Simulation summary

Crystal & Case & Method & Remark & Isotropic hyperfine parameter a for ²⁷Al [MHz] & ²⁷Al dipolar hyperfine coupling b (A$_{∥}$ = a$_{iso}$ + 2b) [MHz] \\
\hline
wurtzite aluminum nitride & defect pair of Zn at the Al position and O at the N position, charge +1, spin 1/2, about Cs symmetry, nucleus: Al with 4 N at 1.87 to 1.91 Å, 1.91 Å from the atom with the most spin & DD-PBE0 on HSE06 geometries & the isotropic part lacks core polarization & -21.8 & 1.43 \\
sapphire (alumina) & defect pair of Mg at the Al position and Hf at the Al position, charge -1, spin 1/2, about C3 symmetry, nucleus: Al with 6 O at 1.86 to 1.99 Å, 3.73 Å from the atom with the most spin & HSE06 & the isotropic part lacks core polarization & 1.32 & 1.16 \\